Within r²SCAN, KS in P63/mmc is found to have an orientationally averaged electronic relative permittivity ε_r,∞ of 3.118 and a directionally averaged long-wavelength refractive index of 1.766. Within r²SCAN, Ca2AsP3N8 in P1 is found to have an orientationally averaged electronic relative permittivity ε_r,∞ of 4.291 and a directionally averaged long-wavelength refractive index of 2.072. ordered Ga0.5Al0.5Sb in C2/m was studied in HLE16 (remark: doubtful), where its orientationally averaged electronic relative permittivity ε_r,∞ equals 14.74 and its directionally averaged long-wavelength refractive index equals 3.839. VCu2AgSe4 in P-42m was studied in PBEsol (remark: doubtful), where its orientationally averaged electronic relative permittivity ε_r,∞ equals 8.168, its lattice thermal conductivity (κ_xx + κ_yy + κ_zz)/3 at room temperature equals 4.419 W m⁻¹ K⁻¹, its κ_L (⊥ c, 300 K) equals 4.888 W m⁻¹ K⁻¹, its κ_L along the c axis at room temperature equals 3.480 W m⁻¹ K⁻¹, its isotropic average of the lattice thermal conductivity tensor at room temperature in the absence of isotopic disorder equals 4.466 W m⁻¹ K⁻¹ and its directionally averaged long-wavelength refractive index equals 2.858. ZrSi2C3 in P3m1 was studied in PBEsol (remark: doubtful), where its orientationally averaged electronic relative permittivity ε_r,∞ equals 14.25 and its directionally averaged long-wavelength refractive index equals 3.775. ordered Sc0.4In0.6N in Imm2 was studied in PBEsol (remark: doubtful), where its orientationally averaged electronic relative permittivity ε_r,∞ equals 7.339 and its directionally averaged long-wavelength refractive index equals 2.709. NbYO4 in P2/c was studied in PBEsol, where its orientationally averaged electronic relative permittivity ε_r,∞ equals 4.983 and its directionally averaged long-wavelength refractive index equals 2.232. WBa2O5 in Pnma (uniaxial strain ε = +3.6% along [100]) was studied in r²SCAN+D3(BJ), where its orientationally averaged electronic relative permittivity ε_r,∞ equals 4.149 and its directionally averaged long-wavelength refractive index equals 2.037. Within r²SCAN+D3(BJ), PdV2SrS8 in P-3 (remark: doubtful) is found to have an orientationally averaged electronic relative permittivity ε_r,∞ of 14.08 and a directionally averaged long-wavelength refractive index of 3.752. HgPbNaKCl6 in R3 was studied in PBEsol, where its orientationally averaged electronic relative permittivity ε_r,∞ equals 3.898 and its directionally averaged long-wavelength refractive index equals 1.974. Al3InSnO8 in Cm was studied in r²SCAN, where its orientationally averaged electronic relative permittivity ε_r,∞ equals 3.227 and its directionally averaged long-wavelength refractive index equals 1.796. Within r²SCAN, B4As3P in Cm is found to have an orientationally averaged electronic relative permittivity ε_r,∞ of 9.049 and a directionally averaged long-wavelength refractive index of 3.008.